With DFT (r2SCAN), we obtain for ilmenite sodium metabismuthate a density of 6.49 g/cm³, an energy above competing phases of -20 meV/atom and a cohesive energy of 3.65 eV/atom. Experiment gives NaBiO3 (R-3) a density of 6.5 g/cm³ (given as relative density).

Calculations on RbCaYF6 [F-43m] with hybrid DFT (HSE06) yield a computed least direct gap of 8.99 eV.

Calculations on La<sub>2</sub>PoI<sub>2</sub> [R-3m, rhombohedral] with r2SCAN+rVV10 yield an energy above competing phases of 24 meV/atom.

With DFT (r2SCAN), we obtain for CuIrHf<sub>2</sub> [Fm-3m, cubic] a net moment of 0.00 μB per atom.